Computed values

cobalt aluminide (CoAl) (P2$_{1}$3); DFT-PBE; mean atomic volume 12.2 Å^3/atom
ruthenium nickel silicide RuNi$_{2}$Si$_{6}$ (P$\bar{3}$m1); SevenNet-0 (machine-learned potential); mean atomic volume 14.0 Å^3/atom
barium zirconium titanium oxide Ba$_{3}$ZrTi$_{2}$O$_{9}$ (P4mm); rigid-ion Morse (force field) (remark: doubtful); mean atomic volume 13.5 Å^3/atom
Mo-Pt-Ni compound MoPtNi (Imm2); DFT-PBEsol; mean atomic volume 13.5 Å^3/atom
Ni-In-Au-Sn compound NiIn$_{4}$AuSn$_{4}$ (C2); PET-OMat-S (machine-learned potential); mean atomic volume 24.4 Å^3/atom
MgPbSSe (R3m), -0.8% biaxial strain in the (11-20) plane; DFT-PBE; mean atomic volume 23.6 Å^3/atom
ZrSSe (P$\bar{3}$m1); r2SCAN+D3(BJ); mean atomic volume 24.1 Å^3/atom
cadmium mercury sulfide CdHgS$_{2}$ (P3m1); PET-OMat-S (machine-learned potential); mean atomic volume 26.6 Å^3/atom
hafnium titanium nitride Hf$_{3}$Ti$_{4}$N$_{7}$ (R$\bar{3}$m); PET-OMAD-S (machine-learned potential); mean atomic volume 10.2 Å^3/atom
zinc cadmium lead oxide ZnCdPb$_{2}$O$_{4}$ (I4mm); rVV10; mean atomic volume 18.1 Å^3/atom
MoSiAs (P4/nmm); DFT-PBE; mean atomic volume 15.6 Å^3/atom
Na$_{2}$Sb$_{2}$TeSe$_{3}$ (Pm), biaxial ε$_{∥}$ = -3%, (001) plane; PET-OMat-S (machine-learned potential); mean atomic volume 27.1 Å^3/atom